Computed values

According to G0W0 from r2SCAN (with r2SCAN's spin-orbit coupling added), Tl2HfSnSe4 (space group #15) has a calculated G0W0+SOC direct band gap of 1.93 eV and a calculated Eg,dir − Eg (G0W0+SOC) of 0.82 eV.
At the G0W0 from r2SCAN (with r2SCAN's spin-orbit coupling added) level, Na2SrCdSb2 (space group #26) shows a calculated G0W0+SOC direct band gap of 0.81 eV and a calculated Eg,dir − Eg (G0W0+SOC) of 0.00 eV.
At the G0W0 from r2SCAN (with r2SCAN's spin-orbit coupling added) level, RbNaTe (space group Pnma) shows a calculated G0W0+SOC direct band gap of 3.67 eV and a calculated Eg,dir − Eg (G0W0+SOC) of 0.00 eV.
According to G0W0 from r2SCAN (with r2SCAN's spin-orbit coupling added), HgAsO3 (space group #193) has a calculated G0W0+SOC direct band gap of 3.70 eV and a calculated Eg,dir − Eg (G0W0+SOC) of 0.28 eV.